First-principles data

CdSrBaB2O6 (space group Cm) by DFT (PBEsol) -> transverse acoustic velocity vT in polycrystalline form 2.650 km s⁻¹, Debye characteristic temperature from elastic data 377.6 K
Ba6S5Te (space group C2/m) by DFT (PBEsol) -> transverse acoustic velocity vT in polycrystalline form 2.278 km s⁻¹, Debye characteristic temperature from elastic data 234.4 K
SrSiAsP (space group I2_12_12_1) by PET-OMat-S (machine-learned potential) -> transverse acoustic velocity vT in polycrystalline form 2.376 km s⁻¹, Debye characteristic temperature from elastic data 272.1 K
SnK2SeTe (space group P2_1/m) by DFT (PBEsol) -> transverse acoustic velocity vT in polycrystalline form 1.418 km s⁻¹, Debye characteristic temperature from elastic data 140.0 K
Al2GaAs2Sb (space group I-4m2) by DFT (PBEsol) -> transverse acoustic velocity vT in polycrystalline form 2.847 km s⁻¹, Debye characteristic temperature from elastic data 322.8 K
GeHfN2O (space group Cm) by DFT (PBEsol) -> transverse acoustic velocity vT in polycrystalline form 1.894 km s⁻¹, Debye characteristic temperature from elastic data 246.7 K
HfZnMgO4 (space group Cm) by SevenNet-l3i5+D3(BJ) (machine-learned potential) -> transverse acoustic velocity vT in polycrystalline form 2.842 km s⁻¹, Debye characteristic temperature from elastic data 404.7 K
AgYTeSe (space group Cmm2) by DFT (PBEsol) -> transverse acoustic velocity vT in polycrystalline form 1.925 km s⁻¹, Debye characteristic temperature from elastic data 216.9 K
Nb3Li2NaO6 (space group Cm) by MACE-MPA-0 (machine-learned potential) -> transverse acoustic velocity vT in polycrystalline form 3.633 km s⁻¹, Debye characteristic temperature from elastic data 550.2 K
CoPt7 (space group I4/mmm) by DFT (PBEsol) -> transverse acoustic velocity vT in polycrystalline form 2.140 km s⁻¹, Debye characteristic temperature from elastic data 293.3 K
AgCu3Ge2Se2Te4 (space group P1) by DFT (PBEsol) -> transverse acoustic velocity vT in polycrystalline form 1.766 km s⁻¹, Debye characteristic temperature from elastic data 201.2 K
ordered TiMo0.5W0.5Ge2Si2 (space group C222) by PET-MAD-S 1.6 (machine-learned potential) -> transverse acoustic velocity vT in polycrystalline form 3.934 km s⁻¹, Debye characteristic temperature from elastic data 532.2 K
TaYO4 (space group Cmc2_1) by HSE06 hybrid DFT -> transverse acoustic velocity vT in polycrystalline form 3.284 km s⁻¹, Debye characteristic temperature from elastic data 458.7 K
AgZnAlS3 (space group Cm) by DFT (PBEsol) -> transverse acoustic velocity vT in polycrystalline form 2.513 km s⁻¹, Debye characteristic temperature from elastic data 308.7 K
SnCa3Se4 (space group Cmmm) by DFT (PBEsol) -> transverse acoustic velocity vT in polycrystalline form 2.651 km s⁻¹, Debye characteristic temperature from elastic data 296.2 K
Ga2AlLa3Ca3Si3 (space group C2) by PET-OMat-S (machine-learned potential) -> transverse acoustic velocity vT in polycrystalline form 2.718 km s⁻¹, Debye characteristic temperature from elastic data 301.9 K
ZnPInS4 (space group Imma) by DFT (PBEsol) -> transverse acoustic velocity vT in polycrystalline form 2.724 km s⁻¹, Debye characteristic temperature from elastic data 336.6 K
Pb5Sn3Rh4 (space group P-43m) by MACE-MPA-0 (machine-learned potential) -> transverse acoustic velocity vT in polycrystalline form 1.401 km s⁻¹, Debye characteristic temperature from elastic data 163.1 K
TaSn2ScO6 (space group Amm2) by DFT (PBEsol) -> transverse acoustic velocity vT in polycrystalline form 2.486 km s⁻¹, Debye characteristic temperature from elastic data 347.9 K
Co4Al3Ti (space group Im-3m) by DFT (PBEsol) -> transverse acoustic velocity vT in polycrystalline form 3.854 km s⁻¹, Debye characteristic temperature from elastic data 565.8 K
Sn2HfSiO8 (space group Cmm2) by r2SCAN meta-GGA -> transverse acoustic velocity vT in polycrystalline form 4.106 km s⁻¹, Debye characteristic temperature from elastic data 611.8 K
Mn2FeCoNi8 (space group Fmmm) by MACE-MPA-0 (machine-learned potential) (remark: not the ground state) -> transverse acoustic velocity vT in polycrystalline form 3.101 km s⁻¹, Debye characteristic temperature from elastic data 458.2 K
VH4O2BrCl (space group Cm) by SevenNet-0 (machine-learned potential) (remark: not the ground state; doubtful: it relaxed to a cell whose proportions differ from the given one's by over 8%) -> transverse acoustic velocity vT in polycrystalline form 1.547 km s⁻¹, Debye characteristic temperature from elastic data 212.2 K
B4PAsSb2 (space group Pmm2) by DFT-LDA -> transverse acoustic velocity vT in polycrystalline form 4.544 km s⁻¹, Debye characteristic temperature from elastic data 606.5 K
ordered Ta0.25Nb0.75Pd2 (space group C2/m) by PET-MAD-S 1.6 (machine-learned potential) -> transverse acoustic velocity vT in polycrystalline form 2.435 km s⁻¹, Debye characteristic temperature from elastic data 325.8 K
Zn3PI3 (space group Pm) by DFT (PBEsol) -> transverse acoustic velocity vT in polycrystalline form 1.770 km s⁻¹, Debye characteristic temperature from elastic data 191.0 K
In2CuLiTe3Se (space group Cm) by DFT (PBEsol) -> transverse acoustic velocity vT in polycrystalline form 1.718 km s⁻¹, Debye characteristic temperature from elastic data 186.1 K
CuAgCdGeS3Se (space group P1) by DFT (PBEsol) -> transverse acoustic velocity vT in polycrystalline form 2.064 km s⁻¹, Debye characteristic temperature from elastic data 248.7 K
Sr3CaSiGeO8 (space group C2) by MACE-MPA-0 (machine-learned potential) -> transverse acoustic velocity vT in polycrystalline form 2.873 km s⁻¹, Debye characteristic temperature from elastic data 382.7 K
AlInSe3 (space group Cc) by DFT (PBEsol) -> transverse acoustic velocity vT in polycrystalline form 1.848 km s⁻¹, Debye characteristic temperature from elastic data 205.1 K
Pb2RuCaO6 (space group R-3) by DFT (PBEsol) -> transverse acoustic velocity vT in polycrystalline form 2.278 km s⁻¹, Debye characteristic temperature from elastic data 319.0 K
TaScN2O (space group Ima2) by DFT (PBEsol) -> transverse acoustic velocity vT in polycrystalline form 3.778 km s⁻¹, Debye characteristic temperature from elastic data 556.7 K